Calculated properties

| crystal | system | functional | remark | ΔQ relative to Ni self-diffusion (ΔEm − Eb, vacancy mechanism, Eb > 0 for attraction) [eV] |
|---|---|---|---|---|
| Mo_Ni in a-Ni60Nb40 | mean over sites | PBEsol on r2SCAN geometries | the same calculation in r2SCAN missed its lab check; a learned potential made the glass; only 1 site gave a value; sites were chosen for an easy hop of the host's atom | -0.11 |